We ran DD-PBE0 + transition-state theory with r2SCAN prefactors on interstitial H in amorphous InGaZnO4 (cooled at 3 K/ps) (168-atom sample no. 2) (remark: a learned potential made the glass; the activation energy is too high, to judge by measurements) and found that its activation energy for defect diffusion (charge +1, 100–400 °C) is 1.35 eV and its log10 of the diffusion pre-exponential factor D0 in cm²/s, charge state +1, 100 to 400 °C is -0.9.
We ran HSE on the point defect B(i) in monoclinic hafnium oxide (charge +2, spin 1/2, about C1 symmetry, nucleus: O with 1 B at 1.44 Å and 3 Hf at 2.15 to 2.26 Å, 1.44 Å from the atom with the most spin) (remark: this charge is never the stable one) and found that its PAW-sphere p spin population of the atom is 0.043 electrons.